Simulation summary

formula	space group	system	functional	strain component in the direction normal to (0001) [%]
Al9Fe2Ba	#191	-1.5% biaxial strain in the (0001) plane	DFT-PBE	1.199
TaNbC2	R-3m	+3.6% biaxial strain in the (0001) plane	DFT-PBEsol	-2.629
Sc2Ge2Te5	P-3m1	-2.25% biaxial strain in the (0001) plane	rev-vdW-DF2	1.658
ordered Mg0.25Cd0.25Zn0.5O	#156	-1.5% biaxial strain in the (0001) plane	DFT-PBEsol	1.475
C40 vanadium disilicide	-	+1% biaxial strain in the (0001) plane	DFT-PBEsol	-0.315
In2NAs	R3m	-3% biaxial strain in the (0001) plane	DFT-PBE	1.956
h-boron nitride	-	-2% biaxial strain in the (0001) plane	rev-vdW-DF2	-0.337
ordered W0.5Mo0.5S2	#164	-0.5% biaxial strain in the (0001) plane	PBE+D3(BJ)	0.168
LaPt3B	P6/mmm	-0.8% biaxial strain in the (0001) plane	DFT-r2SCAN	1.209
ordered GaP0.6As0.4	#160	+2.4% biaxial strain in the (0001) plane	DFT-PBE	-0.938
PbGe2Se3	P-3m1	-0.8% biaxial strain in the (0001) plane	DFT-PBE	0.668
Ga2InScO6	#164	+2% biaxial strain in the (0001) plane	DFT-PBEsol	-2.019
In3PAs2	P3m1	+3% biaxial strain in the (0001) plane	DFT-PBE	-1.670
ordered Ga0.5Al0.5N	#156	-1.5% biaxial strain in the (0001) plane	DFT-PBE	0.716
NiBNP	#187	+1.2% biaxial strain in the (0001) plane	rev-vdW-DF2	-1.327
Pt2SnS6	#164	+1% biaxial strain in the (0001) plane	PBE+D3(BJ)	-1.502